Calculated properties

Sc₃S₂(0001) (R3̄c, #167), 11.7 Å film
functional: r2SCAN
work function: 4.06 eV

RhPtGe₂(100) (Pmn2₁, #31), 9.1 Å film
functional: r²SCAN+rVV10
work function: 4.82 eV

Co₂Ag₂Cu(112̄0) (R3m, #160), 6.6 Å film
functional: PBEsol
work function: 4.45 eV

TaPd₆Cu₅, (010) film, about 12 Å thick ({110} on the underlying tetragonal axes), with Au for the outermost Cu
functional: r2SCAN
work function: 4.88 eV

Zr2V3Ir (P63/mmc), (10-10) surface, 8.9 Å film
functional: HSE06
work function: 3.46 eV

VTa₂NbC₄(112̄0) (R3̄m, #166), 7.7 Å film
functional: HSE06
work function: 3.87 eV

HfTaN(100) (P4/nmm, #129), 8.2 Å film
functional: r²SCAN+D3(BJ)+SOC
work function: 3.44 eV

Mg4Pt2PdAu (R-3m), (10-10) surface, 3.9 Å film
functional: PBEsol
work function: 3.82 eV

Rb₂LaOsO₆(110) (Fm3̄m, #225), 6.0 Å film
functional: HSE12s
work function: 3.81 eV

PdAu₃(0001) (P6₃/mmc, #194), 9.4 Å film
functional: HSE06
remark: doubtful
work function: 5.11 eV

dititanium carbide, (100) film, about 10 Å thick
functional: PBEsol
work function: 2.77 eV

Ti2Co7, (001) film, about 12 Å thick, with Cu for the outermost Co
functional: r2SCAN
remark: doubtful
work function: 4.91 eV

dinickel silicide(111) (Fm3̄m, #225), 6.1 Å film
functional: vdW-DF3-opt1
work function: 4.69 eV
expt.: Ni2Si (Pnma): work function = 4.9 eV

MgYNiCu (F-43m), (110) surface, 4.6 Å film
functional: r2SCAN
work function: 2.85 eV

Pd₅Te(010) (C2/m, #12), 7.9 Å film
functional: r2SCAN
work function: 4.44 eV

CrGeO4 (I41md), (100) surface, 9.3 Å film
functional: LDA
work function: 5.94 eV